According to PBEsol, CeRh2B2C (1 0 0) (I4/mmm) (t_film = 7.6 Å) (remark: doubtful: the average over energy may be far from the value at the Fermi level itself, and can even change the other way) has an electronic DOS in a window of about ±0.2 eV centered on the Fermi energy of 1.677 states/eV per atom.

According to PBEsol, a Mg atom occupying a Li lattice site in KLiCu2Br4 (I222) (site fraction 1/4) has a ΔE_sub of 1.93 eV.

According to r2SCAN, an O atom occupying a N lattice site in Hf3Zr3C4N2 (P-3m1) (site fraction 1/6) has a ΔE_sub of -1.78 eV.

According to PBEsol, a neutral F vacancy defect in NaSrVF6 (P312) (27-site supercell, all Δμ = 0 relative to the elemental phases) has a formation enthalpy of 5.52 eV.

At the PET-OMat-S (machine-learned potential) level, Y2ZnSn (0 0 1) (P21/m) (t_film = 7.9 Å) shows a surface energy γ of 1.03 J m-2.

At the PET-OMAD-S (machine-learned potential) level, a neutral W vacancy defect (site 3 of 3) in W3VS5Se3 (Pm) (24-site supercell, all Δμ = 0 relative to the elemental phases) (remark: doubtful: it includes the strain energy of another functional's geometry) shows a formation enthalpy of 5.74 eV.

At the PBEsol level, a Cd atom occupying an In lattice site in Na2InRhO4 (P2/m) (site fraction 1/4) (remark: doubtful: the moment doesn't fit the electron count, so bands are partly filled on this k-mesh) shows a total magnetization of the cell of 0.838 μ_B and a largest local spin magnetic moment μ_spin of 0.130 μ_B.

At the revTPSS level, Ga substituting for Sb in ScNi2Sb (Fm-3m) (1 in 8) shows an electronic DOS in a window of about ±0.4 eV centered on the Fermi energy of 0.515 states/eV per atom.

According to HSE06, a Hg atom occupying a Zn lattice site (next to 4 S) in Zn5S2Te3 (I-4m2) (site fraction 1/15) has a computed largest energy gap near the Fermi level of 1.904 eV and a computed occupied-unoccupied gap of 1.904 eV.

At the EAM (force field) level, FePdNi3 (P-1) (remark: without LO-TO splitting) shows a highest phonon wavenumber at q = 0 (without LO–TO splitting) of 279 1/cm.

According to LDA, a Ni atom occupying a Ru lattice site (next to 7 Al, 6 Ru and 1 Ta) in TaRu6Al5 (C2/m) (site fraction 1/18) has an electronic DOS in a window of about ±0.4 eV centered on the Fermi energy of 0.595 states/eV per atom.

According to HSE06, a neutral Ir antisite on the In site in IrIn2 (Fm-3m) (simulation box of 24 atoms) has an electronic DOS in a window of about ±0.4 eV centered on the Fermi energy of 0.469 states/eV per atom.

At the LDA level, Ag substituting for Ga in zinc-blende GaN (F-43m) (1 in 16) (remark: doubtful: it includes the strain energy of another functional's geometry) shows a ΔE_sub of 5.83 eV.

According to LDA, SrCaMgAsSb (1 0 0) (Cmc21) (t_film = 9.0 Å) has an ionization potential of 3.92 eV.

According to r2SCAN, Nb2V2N5 (Cm) has a V/N of 10.3 Å³/atom.

At the WC level, a (001) film of Mg4Y3Cu2 (about 8 Å thick (on the ordered crystal's own axes), with La for the outermost Y) shows a work function φ of 2.04 eV.

At the rev-vdW-DF2 level, MgPb4Se5 (1 1 0) (C2/m) (t_film = 12.0 Å) shows a computed Eg of 1.20 eV.

According to HSE06, a Sb atom occupying a Ge lattice site in Zr5Ge3 (P63/mcm) (site fraction 1/12) has a ΔE_sub of 0.31 eV.

At the LDA level, Y5CuGa4 (P4/mmm) shows a computed Eg of 0.00 eV.

According to LDA, HgZn4Te5 (Cm) has a computed largest energy gap near the Fermi level of 0.355 eV and a computed occupied-unoccupied gap of 0.355 eV.

According to PBEsol+DMFT, Br substituting for B (6-fold site) in Ru2B3 (P63/mmc) (1 in 24) has a long-time d-shell moment in the paramagnet (maximum over sites) of 0.119 μ_B and a maximum short-time (τ = 0) d-shell moment of 1.525 μ_B.

According to N12, the (110) surface of NaBi3O4Br2 (Amm2) (5.9 Å film) has an electron affinity (EA) of 2.41 eV.

According to r2SCAN+SOC, a 2D sheet of zirconium tritelluride (ZrTe3) (P21/m) (3-layer-thick film) (remark: doubtful) has a work function φ of 4.88 eV.

At the r2SCAN+D3(BJ) level, a neutral Ga vacancy defect (site 5 of 5) in Ga5AlN6 (Pm) (24-site supercell, all Δμ = 0 relative to the elemental phases) (remark: doubtful: it includes the strain energy of another functional's geometry) shows a formation enthalpy of 7.31 eV.